DFT results

| compound | symmetry | theory | result |
|---|---|---|---|
| Ge2SnSe2Te2 | C2/m, monoclinic | rev-vdW-DF2 | enthalpy of formation -0.1 eV atom⁻¹ |
| Sb4N6O | Pnnm, orthorhombic | r2SCAN+D4 | V/N 21 Å^3/atom |